First-principles data

crystal	symmetry	case	functional	remark	result	measured
monoclinic Ag$_4$Zn(001)	C2/m, no. 12	9.0 Å thick	hybrid DFT (HSE06)	-	electron work function 3.96 eV	-
orthorhombic Ti$_4$MoSi$_3$	Cmmm, no. 65	Ti$_\text{Mo}^{0}$, 32-atom simulation cell	DFT (r2SCAN)	-	density of states N(E) averaged over approximately E$_F$ ± 0.4 eV 0.742 states/eV per atom	-
SrAl4O7	C2/c	V substituting for Sr, 1 in 4	DFT-PBEsol	doubtful	calculated largest energy gap near the Fermi level 2.665 eV	SrAl4O7 (C2/c): optical gap 5.11 eV (powder, doped with 15% Dy3+, combustion synthesis, UV absorption)
rhombohedral Pb$_3$CdS$_2$Se$_2$(11$\bar{2}$0)	R$\bar{3}$m, no. 166	4.2 Å thick	HISS+SOC	-	conduction band minimum below the vacuum level 3.17 eV	-